| formula | symmetry | case | functional | remark | result |
|---|---|---|---|---|---|
| alpha-quartz SiO2 | P3221 | C on O's site next to interstitial H, charge -1, C1 symmetry, atom: the defect's H, with 1 C as neighbours | r²SCAN | - | ωE (stiffest axis, all other atoms clamped) 3075 1/cm; second-highest vibrational wavenumber from the single-atom partial Hessian (all other atoms frozen) 923 1/cm; Einstein-oscillator wavenumber ν̃_E for one atom vibrating along its axis of smallest force constant in an otherwise rigid lattice 417 1/cm |
| substitutional Mn on Al sites at the NiAl(110)/O-terminated α-quartz SiO2(0001) coincidence interface | - | 1.74 nm² of interface per solute atom, surface cell ratio 15:8, relative rotation 30°, residual SiO2 strain 2.9% / 0.8% | GGA-PBEsol | not checked against measurements; an idealized interface, with no sites tried inside the SiO2; the partner has distorted | impurity segregation energy at the most favourable site with respect to a substitutional lattice site in bulk NiAl (negative = exothermic) 0.08 eV |
| MgO in the rock-salt structure with Be occupying 2 of the 16 Mg sites in the cell | - | (111)-oriented film epitaxially constrained to the NbN lattice, one special quasirandom structure, space group P1 | HSE06 on r²SCAN+rVV10 geometries | not checked against measurements | calculated band-gap energy 5.38 eV |
| Ti5Si3 | P63/mcm | silicon vacancy | PBEsol + dilute-defect thermodynamics | not checked against measurements; it's magnetic in only some functionals | effective defect formation energy in the stoichiometric compound at low temperature 2.15 eV |
| organosilicate glass (SiCOH) with CH2 as a quarter of its bridges (modelled as Si32C16O48H32) | - | one NO molecule, at one cell's bottleneck, in a ring of 8 Si, 2 C and 6 O atoms, centred 1.35 Å from the nearest atom of the undisturbed glass, closest contact O to H 2.33 Å | r²SCAN+rVV10 | not checked against measurements; the glass is a bond-switching model; the search can miss sites where the gas takes an electron or reacts; a lower site may be missing | overall diffusion barrier along the optimal minimum-energy path (MEP) through the glass, referenced to the lowest-energy site 0.63 eV |
| a regular O atom near the interface of amorphous Al2O3 on amorphous In3GaZn2O8 | - | 3.2 Å into the amorphous Al2O3 from interface 2, total charge +1, reaction: O-H → H on another O, sought towards the channel's middle | r²SCAN | one path at one site in one model; the bonds that change differ from those named; the products have a lower arrangement; only H's modes are counted, with one too many at the saddle; not checked against measurements | ZPE correction to Ea,fwd with ordinary hydrogen (protium) 0.034 eV; zero-point energy correction to the forward activation energy, with deuterium 0.024 eV; zero-point energy correction to the reverse barrier for hydrogen 0.005 eV; zero-point energy correction to the reverse barrier for deuterium 0.004 eV; ZPE correction to the reaction energy (H) 0.028 eV; zero-point vibrational energy (ZPVE) correction to the energy of reaction, deuterium case 0.020 eV |
| amorphous In-Zn oxide (In:Zn = 1:2) | - | O atom (bonded to 2 In and 2 Zn; 2.80 Å from the defect) at an O vacancy holding one H (charge +1; as H on metal; the missing O was bonded to 2 In and 2 Zn; nearest metals Zn at 2.0 Å, Zn at 2.1 Å, In at 2.1 Å, In at 2.4 Å and Zn at 3.4 Å) | LAK on r²SCAN geometries | such values missed their lab check; a learned potential made the glass | ¹⁷O NMR quadrupolar coupling parameter C_Q 3.27 MHz |
| gaseous TaMe4 | - | name: tetramethyltantalum | ωB97M-V//ωB97X-D3(BJ) | a structure keeps a stray imaginary mode | cation relaxation energy (E_relaxed − E_neutral geometry) -0.45 eV; change in anion energy upon geometry optimization from the neutral structure -0.15 eV |